DFT results

Calculations on La2AuGe3Si3 [Amm2, #38] (external pressure of 2 GPa) with PBEsol yield a longest Si bond length in the first coordination shell of 2.427 angstrom and a relative volume change of -2.230 %.

Calculations on RbZnCO3F [P-6m2, #187] with SevenNet-l3i5 (machine-learned potential) yield an E_f of -1.67 eV atom⁻¹.

With BLYP, we obtain for Ru3RhCo2Al6 [Cmmm, #65] a D(E) averaged from about 0.4 eV below to about 0.4 eV above E_F of 0.563 states/eV per atom.

With r²SCAN, we obtain for HfSi5Ge6 [P3m1, #156] (remark: doubtful: the gap is so narrow that the bands may be inverted) a directional harmonic mean hole mass ⟨1/m_h*⟩⁻¹ of 0.236 m_e.

Calculations on Cd3ZnTe2Se2 [Cmm2, #35] ((010) in-plane biaxial strain of +0.5%) with PBE yield an a-axis length of 8.930 angstrom, a lattice parameter b of 8.907 angstrom, a unit-cell edge length c of 6.316 angstrom, a density of 5.393 g cm⁻³, a nearest-neighbor distance averaged over all atoms of 2.642 angstrom and a shortest Se–neighbor distance in the first coordination shell of 2.539 angstrom.

With rSCAN, we obtain for Ge3N4 (germanium(IV) nitride) [I-43d, #220] (external pressure of 15 GPa) a calculated band gap E_g of 3.14 eV.

With PBE+U, we obtain for KBiV2O7 [Pmc2_1, #26] a magnetic moment per atom of 0.00 μ_B/atom.

Calculations on Hf3MoC4 [R-3m] (+2.25% biaxial strain in the (0001) plane, other dimensions held) with PBEsol yield a nearest-neighbor distance averaged over all atoms of 2.289 angstrom, a shortest Hf–neighbor distance in the first coordination shell of 2.316 angstrom and a longest Hf bond length in the first coordination shell of 2.322 angstrom.